First-principles data

1. gas-phase WO2Cl2···AlH(CH3)2 adduct formed prior to ligand exchange to WH(O)2Cl and Al(CH3)2Cl, in the singlet electronic state: ωB97X-D3(BJ) Al–Cl distance (bond formed in the reaction) 4.15 Å, Mayer bond order (MBO) of the Al–Cl bond created during the reaction 0.00